Computed values

Crystal, Symmetry, Functional, Result, measured
Sc2Se3, No. 70, HSE06, theoretical least direct gap 1.47 eV, band gap = 2.13 eV
HgCdTe2, No. 121, HSE06, theoretical least direct gap 1.70 eV, -
LaCuMgS3, No. 63, HSE06, theoretical least direct gap 2.26 eV, -
Cu4TiS4, No. 121, HSE06, theoretical least direct gap 2.79 eV; density 4.48 g/cm³; energy above competing phases -63 meV/atom, -
NaAgP6O16, No. 1, HSE06, theoretical least direct gap 5.04 eV; theoretical band gap with spin-orbit coupling 4.76 eV, -
ZnAl2SnSb4, No. 82, r2SCAN+rVV10, theoretical least direct gap 0.75 eV, -
ZnCoP2S6, No. 4, HSE06, theoretical least direct gap 2.67 eV, -
CaB2C2, No. 140, HSE06, theoretical least direct gap 1.69 eV, -